manganese monoboride, (001) film, around 8 Å in thickness by DFT (PBE) → magnetic moment per atom 0.80 Bohr magnetons per atom